Simulation summary

HSE06 run on Li4OCl2 (I4/mmm) finished: calculated bandgap energy = 6.69 eV
HSE06 run on Na2O2 (P-62m) finished: calculated bandgap energy = 3.99 eV